First-principles data

When interstitial H in AlSbO4 [Pna21] is calculated with the study of a defect in DD-RSH-CAM (with r²SCAN+rVV10's lattice and size correction), the DD-RSH-CAM formation energy of H_i⁺ at the VBM referenced to H₂ gas is -3.57 eV. We ran the study of a defect in DD-RSH-CAM (with r²SCAN+rVV10's lattice and size correction) on Hᵢ in LiAs₃O₈ [C2/m] and found that its DD-RSH-CAM formation energy of H_i⁺ at the VBM referenced to H₂ gas is -3.23 eV. We ran the study of a defect in DD-RSH-CAM (with r²SCAN's lattice and size correction) on Hᵢ in Mg₄CdO₅ [C2/m] and found that its DD-RSH-CAM formation energy of H_i⁺ at the VBM referenced to H₂ gas is -2.19 eV.